DFT-PBEsol run on Ba₂UNiO₆ (Fm3̄m) finished: ν_VRH = 0.310, vL (polycrystal) = 5.086 km/s, transverse wave speed cT in a polycrystalline solid = 2.667 km/s, Debye temperature from elastic constants = 368.2 K
DFT-PBEsol run on Cs₂Sn₂STe₂ (C2/m) finished: mean atomic volume = 39.6 Å3/atom
r2SCAN+rVV10 run on TaNbRu₄ (P3̄m1) finished: density of states N(E) averaged over approximately EF ± 0.4 eV = 0.955 states/eV per atom
DFT (LDA) run on TlGeTe₃ (P3̄1m) finished: theoretical electronic band gap = 0.00 eV